1. CdSe (cadmium(II) selenide) [No. 225], substitutional Te impurity at the Cd site, 1 in 16: OFR2 D(E) averaged from about 0.4 eV below to about 0.4 eV above EF 0.152 states/eV per atom
2. KLiCu2Br4 [I222]: PBEsol+D3 calculated maximum gap around the Fermi energy 1.833 eV, calculated energy gap between occupied and unoccupied states 1.833 eV